Computed values

[r2SCAN] N_O defect in melt-quenched amorphous InGaZnO4 (quench rate: 3 K/ps), site-averaged (remark: a learned potential made the glass; not checked against measurements, and a related check on crystals missed; a single hole may be bound too weakly): donor level (+1/0) below Ec = 0.87 eV, acceptor level (0/-1) below Ec = 0.63 eV, donor level (+1/0) above Ev = 0.60 eV, acceptor level (0/-1) above Ev = 0.84 eV